Calculated properties

At the rev-vdW-DF2 level, atomic H on Al-precovered (15.8 nm⁻²) Al/Rh-terminated RhAl(110) (periodic surface cell of 1.01 square nanometres) (remark: the surface itself rearranges) shows a closest H(ads)–Al(surf) contact of 1.60 Å.